First-principles data

an O vacancy with added H and F near the interface of SiO2 on Si0.75Ge0.25(001) strained to Si, 0.3 Å into the Si0.75Ge0.25 from interface 1
functional: TASK
remark: one site in one model; a metastable level in HSE06; the same calculation in HSE06 missed its lab check
defect transition level (+2/+1) above EV of Si0.75Ge0.25: 0.32 eV

B on Si's site with added H near the interface of HfO2/SiO2 on Si0.75Ge0.25(001) strained to Si, 0.0 Å into the Si0.75Ge0.25 from interface 1, the upper (001) face of Si0.75Ge0.25 against SiO2
functional: TASK
remark: one site in one model; one charge is only metastable; the same calculation in HSE06 missed its lab check
defect transition level (0/-2) above EV of Si0.75Ge0.25: 1.66 eV